compound; system; method; remark; result
V_O defect in the Mo(110)–m-HfO2(010)–Mo(110) sandwich; in monoclinic HfO2, 9.2 Å from the outermost electrode layer at interface 1, site with 4 Hf nearest neighbours, areal density 9.4×10¹³ cm⁻²; r2SCAN; "one site in one model; not checked against measurements"; "E_f at the electrode's EF (O2 molecule reference) 6.76 eV; reaction energy for O scavenging from this site by the electrode, interstitial incorporation in its interior (negative = exothermic) 5.98 eV; interface segregation energy of O from this site, nearer interface (negative if favourable) 2.07 eV"
H interstitial in a stack of monoclinic HfO2(010) between two TiN(001) electrodes with 3.7 more O per nm²; 9.4×10¹³ defects/cm² in monoclinic HfO2, 5.6 Å from the electrode's outermost atomic layer at interface 1; LAK; "one site in one model; includes a wider rearrangement of the stack; only one void was searched; not checked against measurements"; E_f at the electrode's EF (H2 molecule reference) 0.95 eV